DFT results

Calculations on orthorhombic YLaSi2 [#26] with MACE-MPA-0 (machine-learned potential) yield a G_VRH of 46.53 GPa, a Hill-averaged Young's modulus of 114.4 GPa, a polycrystalline Poisson's ratio ν (Hill average) of 0.230, a longitudinal sound speed in the polycrystalline material of 5.157 km/s, a shear sound speed (polycrystalline) of 3.055 km/s and an elastic Debye temperature θ_D of 351.0 K.

With BLYP, we obtain for cubic BaSrLuAsO6 [#216] a G_VRH of 76.36 GPa, a Hill-averaged Young's modulus of 192.0 GPa, a highest phonon frequency at q = 0 for the cell used in the calculation of 693.0 1/cm, a polycrystalline Poisson's ratio ν (Hill average) of 0.257, a longitudinal sound speed in the polycrystalline material of 5.855 km/s and a shear sound speed (polycrystalline) of 3.348 km/s.

With MACE-MPA-0 (machine-learned potential), we obtain for Cu3AsTe2Se2 [C2] a G_VRH of 12.22 GPa, a Hill-averaged Young's modulus of 33.69 GPa, a polycrystalline Poisson's ratio ν (Hill average) of 0.379, a longitudinal sound speed in the polycrystalline material of 3.316 km/s, a shear sound speed (polycrystalline) of 1.465 km/s and an elastic Debye temperature θ_D of 168.9 K.

Calculations on CsBaSrO6I [R3] with r2SCAN yield a G_VRH of 23.66 GPa, a Hill-averaged Young's modulus of 61.85 GPa, an elastic stiffness constant C11 of 88.91 GPa, an elastic stiffness constant C12 of 29.66 GPa, an elastic stiffness constant C13 of 34.24 GPa and an elastic stiffness constant C33 of 110.3 GPa.

With PET-OMAD-S (machine-learned potential), we obtain for rhombohedral CdIn4Bi4S [#160] a G_VRH of 13.16 GPa, a Hill-averaged Young's modulus of 35.25 GPa, an elastic stiffness constant C11 of 56.58 GPa, an elastic stiffness constant C12 of 27.14 GPa, an elastic stiffness constant C13 of 24.32 GPa and an elastic stiffness constant C33 of 63.74 GPa.

Calculations on orthorhombic Sr4Ag3AuP2Sb2 [#44] with PET-OMAD-S (machine-learned potential) yield a G_VRH of 32.80 GPa, a Hill-averaged Young's modulus of 81.81 GPa, a highest phonon frequency at q = 0 for the cell used in the calculation of 245.3 1/cm, a ΔE_mix vs. P-6m2 Sr2Ag2PSb and P-6m2 Sr2Au2PSb of 2.199 meV/atom, a polycrystalline Poisson's ratio ν (Hill average) of 0.247 and a longitudinal sound speed in the polycrystalline material of 3.879 km/s.

With MACE-MPA-0 (machine-learned potential), we obtain for TaRuAl [Cmcm] a G_VRH of 90.79 GPa, a Hill-averaged Young's modulus of 238.2 GPa, a polycrystalline Poisson's ratio ν (Hill average) of 0.312, a longitudinal sound speed in the polycrystalline material of 5.533 km/s, a shear sound speed (polycrystalline) of 2.894 km/s and an elastic Debye temperature θ_D of 384.3 K.

Calculations on InAlB2Sb4 [Pmm2] with PET-OMat-S (machine-learned potential) yield a G_VRH of 30.38 GPa, a Hill-averaged Young's modulus of 78.17 GPa, a polycrystalline Poisson's ratio ν (Hill average) of 0.287, an empirically predicted hardness H_V of 4.587 GPa, a longitudinal sound speed in the polycrystalline material of 4.360 km/s and a shear sound speed (polycrystalline) of 2.385 km/s.

With rigid-ion Morse (force field), we obtain for Mg4ZnO5 [I4/mmm] a G_VRH of 103.0 GPa, a Hill-averaged Young's modulus of 257.5 GPa, an elastic stiffness constant C11 of 311.7 GPa, an elastic stiffness constant C12 of 94.80 GPa, an elastic stiffness constant C13 of 108.5 GPa and an elastic stiffness constant C33 of 300.7 GPa.

Calculations on cubic LaAlBr6 [#225] with PET-MAD-S 1.6 (machine-learned potential) yield a G_VRH of 15.86 GPa, a Hill-averaged Young's modulus of 41.16 GPa, an elastic stiffness constant C11 of 80.72 GPa, an elastic stiffness constant C12 of 10.49 GPa, an elastic stiffness constant C44 of 8.71 GPa and a polycrystalline Poisson's ratio ν (Hill average) of 0.298.

With PET-OMAD-S (machine-learned potential), we obtain for rhombohedral In5Ga2As7 [#160] a G_VRH of 26.44 GPa, a Hill-averaged Young's modulus of 68.15 GPa, an elastic stiffness constant C11 of 93.52 GPa, an elastic stiffness constant C12 of 34.42 GPa, an elastic stiffness constant C13 of 31.15 GPa and an elastic stiffness constant C33 of 104.0 GPa.

With PBEsol, we obtain for tetragonal Lu2NBi [#129] a G_VRH of 26.01 GPa, a Hill-averaged Young's modulus of 70.55 GPa, an elastic stiffness constant C11 of 130.6 GPa, an elastic stiffness constant C12 of 125.6 GPa, an elastic stiffness constant C13 of 26.08 GPa and an elastic stiffness constant C33 of 139.3 GPa.